Calculated properties

aminated monoclinic HfO2(001), with 3.8 bridging NH2 and 3.8 bridging OH per nm², then modified (added HCl: 5.7 per nm²), recoil ejection of NH4 from the surface, kick along the outward normal to the group NH4 as a whole, which has no covalent bonds to the surface and whose N lies 0.54 Å below the highest atom, 1.06 nm² cell at 0 K by r2SCAN molecular dynamics (remark: not checked against measurements; it's an ion on the surface but leaves neutral, so this includes moving an electron; may be off, as the trajectory didn't conserve energy well; the threshold for a recoil of one of its atoms alone could be quite different) => threshold energy for recoil ejection of N in the form of NH3(ClH) 1.09 eV
monoclinic ZrO2(-111), initially bare, with O replaced by 2 Cl at 0.8 per nm², recoil ejection of Cl from the surface, kick along the outward normal to the Cl atom, which has 2 Cl-Zr bonds to the surface and lies 0.16 Å below the highest atom, 1.33 nm² cell at 0 K by r2SCAN molecular dynamics (remark: not checked against measurements; it probably comes clear as an ion, and the cost of making it neutral is counted) => recoil energy at the ejection threshold 6.19 eV, threshold recoil energy divided by the unrelaxed removal energy 1.13
OH/H co-terminated Si(100)-(2×1), one of each per dimer, OH aligned on one side of the row, recoil ejection of SiH from the surface, kick along the outward normal to the group SiH as a whole, which has 3 Si-Si bonds to the surface and whose Si lies 2.04 Å below the highest atom, 1.18 nm² cell at 0 K by r2SCAN molecular dynamics (remark: this method missed its lab check on differences between elements' cohesive energies; a weaker kick sends it skimming sideways, and might free it in the end) => recoil energy at the ejection threshold 9.38 eV, threshold recoil energy divided by the unrelaxed removal energy 1.34